Formula	Space group	Theory	Mean distance between the aluminum site and the 7 closest atoms [Å]
monoclinic Al2Si2O7	#11	r²SCAN	2.141